LaVO4 (P21/c) by r2SCAN+D3 (remark: the highest polar mode's) → TO phonon at Γ 889 cm⁻¹
kyawthuite (bismuth antimonate) by LDA (remark: the highest polar mode's) → TO phonon at Γ 688 cm⁻¹
TbMnO3 (Pnma) by GGA-PBEsol (remark: the highest polar mode's) → TO phonon at Γ 589 cm⁻¹
tungsten oxytetrachloride (I4) by revPBE+D3 (remark: D3 may have made this false; the highest polar mode's) → TO phonon at Γ 801 cm⁻¹
ceria (CeO$_{2}$) (Fm$\bar{3}$m) by vdW-DF2 → TO phonon at Γ 247 cm⁻¹ [experiment: zone-centre TO phonon 274 cm⁻¹ (fluorite)]
lithium trivanadate (P2$_{1}$/m) by PBE0 (remark: the highest polar mode's) → TO phonon at Γ 1099 cm⁻¹
titanium nitride by r2SCAN+D3 → TO phonon at Γ 537 cm⁻¹
magnesium silicide (Fm$\bar{3}$m) by BLYP → TO phonon at Γ 250 cm⁻¹ [experiment: zone-centre TO phonon 278 cm⁻¹ (infrared absorption maximum)]
T′-Nd2CuO4 (I4/mmm) by r2SCAN+U (remark: the highest polar mode's) → TO phonon at Γ 513 cm⁻¹
aluminum antimonide by HSEsol → TO phonon at Γ 323 cm⁻¹ [experiment: zone-centre TO phonon 318.8 cm⁻¹ (Raman)]
nickel oxide (Fm$\bar{3}$m) by r2SCAN+D4 → TO phonon at Γ 390 cm⁻¹ [experiment: zone-centre TO phonon 390 cm⁻¹ (rock-salt, far-IR reflectance)]
calcite-type iron borate by RPBE (remark: the highest polar mode's) → TO phonon at Γ 1128 cm⁻¹